Calculated properties

compound, system, functional, result
third transition state in the aqueous cleavage of the Si-N bond of Si(OH)F2-NHSiH3 (a cluster model of silicon nitride) by HF2⁻ with NH4⁺, "3 further explicit waters, etchant at 1 mol/L, its parts already together, associative path; at this point: Si-O forms", ωB97M-V/SMD//B3LYP-D4, bond order (Wiberg) of the Si–N linkage to the departing fragment 0.44; IAO atomic charge at the Si centre 1.97 e; leaving N atom charge (IAO) -0.94 e; Wiberg bond index of the forming Si–O bond 0.12
the second intermediate in the aqueous cleavage of the Si-N bond of SiF3-N(SiH3)2 (a cluster model of silicon nitride) by acid hydrolysis with H3O⁺, "4 further explicit waters, etchant at 1 mol/L, associative path; at this point: adduct", ωB97M-V/SMD//B3LYP-D4, bond order (Wiberg) of the Si–N linkage to the departing fragment 0.43; IAO atomic charge at the Si centre 2.00 e; leaving N atom charge (IAO) -1.10 e; Si-O Wiberg bond order (new bond) 0.71
"third intermediate (INT3) in the NH3-assisted aqueous hydrolysis of the Si-N bond of Si(NH2)F2-N(SiH3)2, a silicon nitride cluster model", "3 further explicit waters, etchant at 1 mol/L, associative path; at this point: adduct", ωB97M-V/SMD//B3LYP-D4, bond order (Wiberg) of the Si–N linkage to the departing fragment 0.75; IAO atomic charge at the Si centre 1.89 e; leaving N atom charge (IAO) -1.32 e; Si-O Wiberg bond order (new bond) 0.77
"transition state 3 of H3O⁺-promoted hydrolytic cleavage of the Si-N bond in the silicon nitride model cluster SiF3-NHSi(OH)3, aqueous", "3 further explicit waters, etchant at 1 mol/L, associative path; at this point: H transfer", ωB97M-V/SMD//B3LYP-D4, bond order (Wiberg) of the Si–N linkage to the departing fragment 0.62; IAO atomic charge at the Si centre 1.99 e; leaving N atom charge (IAO) -1.13 e
first intermediate in the aqueous cleavage of the Si-N bond of SiF2-NH in the ring SiF2NH(SiH2NH) (a cluster model of silicon nitride) by HF with H3O⁺, "3 further explicit waters, etchant at 1 mol/L, its parts already together, associative path; at this point: adduct", ωB97M-V/SMD//B3LYP-D4, bond order (Wiberg) of the Si–N linkage to the departing fragment 0.79; IAO atomic charge at the Si centre 1.96 e; leaving N atom charge (IAO) -1.18 e
INT1 for F⁻-mediated Si–N bond cleavage in Si(OH)3–NHSiH3 (silicon nitride cluster model) in water, "2 further explicit waters, etchant at 1 mol/L, associative path; at this point: adduct", ωB97M-V/SMD//B3LYP-D4, bond order (Wiberg) of the Si–N linkage to the departing fragment 0.73; IAO atomic charge at the Si centre 1.86 e; leaving N atom charge (IAO) -1.19 e; Si-F Wiberg bond order (new bond) 0.43
the first transition state in the aqueous cleavage of the Si-N bond of Si(NH2)F2-NHSiH3 (a cluster model of silicon nitride) by HO2⁻ (keeping its O-O bond), "3 further explicit waters, etchant at 1 mol/L, associative path; at this point: Si-O forms", ωB97M-V/SMD//B3LYP-D4, bond order (Wiberg) of the Si–N linkage to the departing fragment 0.79; IAO atomic charge at the Si centre 1.93 e; leaving N atom charge (IAO) -1.21 e; Wiberg bond index of the forming Si–O bond 0.07
"TS-4 in the aqueous H3PO4 etching of silicon nitride, modelled as Si-N bond cleavage in the Si(NH2)2(OH)-NHSiH3 cluster", "6 further explicit waters, etchant at 1 mol/L, associative path; at this point: H transfer", ωB97M-V/SMD//B3LYP-D4, bond order (Wiberg) of the Si–N linkage to the departing fragment 0.63; IAO atomic charge at the Si centre 1.74 e; leaving N atom charge (IAO) -1.15 e